First-principles data

Crystal & Case & Method & Remark & +2/0 transition energy with respect to the valence-band top of monoclinic HfO2 [eV] & 0/-1 transition energy with respect to the valence-band top of monoclinic HfO2 [eV] \\
\hline
V_O + N near the interface of m-HfO2(001) on amorphous SiO2 & d = 1.5 Å from interface 1 into m-HfO2 & HISS & one site in one model; the same calculation in HSE06 missed its lab check & 2.52 & 2.93 \\